Calculated properties

HSE06 predicts that S on the O site (S_O) (4-fold site) in Cu2ZnSiO4 (space group C2/m, monoclinic) (1/16 substitution) (remark: doubtful: it includes the strain energy of another functional's geometry) has a substitutional energy of 3.59 eV. r²SCAN gives Zr on the Ti site (Zr_Ti) (site 2 of 5) in HfTi5N4O6 (space group Cm, monoclinic) (1/15 substitution) a substitutional energy of -0.50 eV. r²SCAN predicts that Y on the Sc site (Y_Sc) (next to 1 Fe, 6 Sc and 7 Zn) in Sc6FeZn5 (space group C2/m, monoclinic) (1/12 substitution) has a substitutional energy of 0.31 eV. r2SCAN+rVV10 predicts that Sc substituting for Ta in Ba4Ta2O9 (space group P63/m) (1 in 4) has a substitutional energy of 4.91 eV. r²SCAN gives Sn on the As site (Sn_As) in Nb3AsSe3 (space group P6_3/m, hexagonal) (1/4 substitution) a substitutional energy of 2.24 eV. HSE06 predicts that Sb on the S site (Sb_S) in Ag2In2SSe3 (space group C2, monoclinic) (1/4 substitution) (remark: doubtful: it includes the strain energy of another functional's geometry) has a substitutional energy of 1.97 eV. HSE06 gives Sc on the Ti site (Sc_Ti) in MgTiCu4In2 (space group P4/mmm, tetragonal) (1/4 substitution) (remark: doubtful: it includes the strain energy of another functional's geometry) a substitutional energy of -0.84 eV. MACE-MPA-0 (machine-learned potential) predicts that Zn on the Mg site (Zn_Mg) (next to 4 Hf and 8 In) in Mg3HfIn4 (space group C2/m, monoclinic) (1/12 substitution) has a substitutional energy of 0.14 eV. AM05 predicts that Ag substituting for Cu in KNaCuAs (space group P21/m) (1 in 8) (remark: doubtful: it includes the strain energy of another functional's geometry) has a substitutional energy of -0.13 eV. r²SCAN predicts that Na on the Sn site (Na_Sn) in ζ′-Au5Sn (1/4 substitution) (remark: doubtful) has a substitutional energy of -0.63 eV. vdW-DF2 predicts that Ca on the La site (Ca_La) in LaPd5P (space group P4/mmm, tetragonal) (1/4 substitution) has a substitutional energy of 0.17 eV. MACE-MPA-0 (machine-learned potential) predicts that Ti substituting for Ge in GeS2 (space group I-42d) (1 in 10) has a substitutional energy of -2.10 eV. HSE06 gives Rh on the Al site (Rh_Al) (4-fold site) in rhombohedral aluminium carbide (1/28 substitution) a substitutional energy of 3.86 eV. HSE06 gives Re on the Si site (Re_Si) in Mg2SiO4 (dimagnesium silicate) (space group Cmc2_1, orthorhombic) (1/6 substitution) (remark: doubtful: it includes the strain energy of another functional's geometry) a substitutional energy of 4.69 eV. r2SCAN+rVV10 predicts that Sb on the S site (Sb_S) (site 2 of 2) in 4H-zinc(II) sulfide (1/16 substitution) (remark: doubtful: it includes the strain energy of another functional's geometry) has a substitutional energy of 3.51 eV. BLYP gives Bi on the Cd site (Bi_Cd) in CdAs2 (cadmium diarsenide) (space group I4_122, tetragonal) (1/8 substitution) (remark: doubtful: it includes the strain energy of another functional's geometry) a substitutional energy of 1.05 eV. SevenNet-l3i5 (machine-learned potential) predicts that Ga on the In site (Ga_In) in Ba4ZnIn2 (space group I4/mmm, tetragonal) (1/8 substitution) has a substitutional energy of 0.29 eV. PBEsol gives Nb on the Zr site (Nb_Zr) in Sc3ZrSn2N2 (space group P3m1, trigonal) (1/4 substitution) a substitutional energy of 1.05 eV. PBEsol gives Co on the Cu site (Co_Cu) in PdCuAl2 (space group P4/mmm, tetragonal) (1/8 substitution) (remark: doubtful) a substitutional energy of -0.58 eV. PBEsol predicts that Cu on the Ni site (Cu_Ni) in NbNi3Se4 (space group P-43m, cubic) (1/12 substitution) has a substitutional energy of 0.03 eV. HSE06 gives Ca on the Ir site (Ca_Ir) in IrGe4 (space group P3_121, trigonal) (1/6 substitution) a substitutional energy of 3.08 eV. vdW-DF-cx predicts that F on the N site (F_N) (site 2 of 2) in β-NaFeO2-type magnesium silicon nitride (1/16 substitution) (remark: doubtful: it includes the strain energy of another functional's geometry) has a substitutional energy of 0.94 eV. SevenNet-l3i5 (machine-learned potential) predicts that Sb on the Sn site (Sb_Sn) in Ta5VSn2 (space group P-4m2, tetragonal) (1/8 substitution) has a substitutional energy of -0.48 eV. r²SCAN gives Si substituting for Ga (site 2 of 2) in Ga3AlAs4 (space group Pmm2) (1 in 12) (remark: doubtful) a substitutional energy of 1.88 eV. r2SCAN+rVV10 predicts that Ni on the Rh site (Ni_Rh) in Mg6Rh2Pt (space group P-3m1, trigonal) (1/8 substitution) has a substitutional energy of 1.20 eV. r²SCAN gives W on the Si site (W_Si) in zinc orthosilicate-II (1/4 substitution) a substitutional energy of 5.56 eV. HSE06 gives Ga on the Si site (Ga_Si) in NiSiP2 (space group P3m1, trigonal) (1/9 substitution) (remark: doubtful: this method may have relaxed the cell to another structure than the given one) a substitutional energy of 0.03 eV. r²SCAN predicts that W on the Ti site (W_Ti) in L12 TiIr3 (space group Pm-3m, cubic) (1/8 substitution) has a substitutional energy of 1.20 eV. PET-OMat-S (machine-learned potential) predicts that Lu on the Y site (Lu_Y) in YPt2Cu (space group I4/mmm, tetragonal) (1/8 substitution) has a substitutional energy of -0.34 eV. r2SCAN+rVV10 gives Pb on the Sr site (Pb_Sr) in SrPdF4 (space group I4/mcm, tetragonal) (1/4 substitution) a substitutional energy of 5.11 eV. r²SCAN gives Se on the Te site (Se_Te) in V3Te (space group Pm-3n, cubic) (1/8 substitution) a substitutional energy of -0.27 eV. PET-OMAD-S (machine-learned potential) predicts that Hg on the In site (Hg_In) in Mg9AgIn2 (space group P4/mmm, tetragonal) (1/8 substitution) has a substitutional energy of -0.32 eV.